Computed values

| Compound | Case | Method | Remark | Segregation energy from a substitutional site in bulk Mo (negative if bound) (most stable site) [eV] |
|---|---|---|---|---|
| Ag at the Σ5 (310)[001] symmetric tilt grain boundary in bcc Mo | one solute atom per 0.78 nm² | PBEsol | the same calculation in r2SCAN missed its lab check | -0.67 |